Calculated properties

[DFT-r2SCAN] VCu2LiO4 (Pmn2_1): total magnetic moment per atom = 0.00 μB/atom
[DFT-PBEsol] Ba2CrF6 (P-1): site magnetic moment (max.) = 3.01 μ_B, saturation magnetic polarisation Js = 0.00 T, FM stabilisation energy against the most favourable competing order = -2 meV per magnetic atom
[DFT-r2SCAN] Pt2YKAs2 (P6_3/mmc): density ρ = 7.95 g/cm3, cohesion energy = 4.66 eV/atom, density of states at the Fermi level = 0.53 per eV per atom
[DFT-r2SCAN] BaNa2SiO4 (P-1): atomic volume = 15.1 Å³ per atom
[DFT-r2SCAN] Fe3Ca5O12 (P1) (remark: the magnetic order is undecided): total magnetic moment per atom = 0.00 μB/atom
[DFT-r2SCAN] NiMg3Sc3Si2 (P-62m): atomic volume = 18.4 Å³ per atom
[DFT-PBEsol] CoZr3 (Pnma): calculated energy band gap = 0.00 eV
[DFT-r2SCAN] V7O3 (C2/m): enthalpy of formation = -1.39 eV/atom
[DFT-PBE] BiVSc (I4/mmm): enthalpy of formation = -0.18 eV/atom
[r2SCAN+rVV10] ReO2Cl2 (C2/m): site magnetic moment (max.) = 0.10 μ_B, saturation magnetic polarisation Js = 0.00 T, FM stabilisation energy against the most favourable competing order = -14 meV per magnetic atom
[DFT-PBE] Cr3KS5 (P2_1/m): enthalpy of formation = -0.87 eV/atom
[r2SCAN+rVV10] CuPbCs2Cl6 (Fm-3m): site magnetic moment (max.) = 0.36 μ_B, saturation magnetic polarisation Js = 0.00 T, magnitude of the spin polarization at the Fermi level = 0.0 %, FM stabilisation energy against the most favourable competing order = -16 meV per magnetic atom
[r2SCAN+rVV10] GeTeSe (Cc): total magnetic moment per atom = 0.00 μB/atom
[DFT-r2SCAN] IrFeO3 (R3c): enthalpy of formation = -1.13 eV/atom
[r2SCAN+rVV10] FePSe (P2_1/c): enthalpy of formation = -0.42 eV/atom
[DFT-r2SCAN] ScNb2Si2 (I4/mmm): atomic volume = 17.9 Å³ per atom